Simulation summary

At the DFT (r2SCAN) level, Al₃GeTi₁₂ (space group #47) shows a ⟨V_Bader⟩(Ti) of 14.3 Å³, a ⟨V_Bader⟩(Al) of 23.1 Å³ and a ⟨V_Bader⟩(Ge) of 24.5 Å³.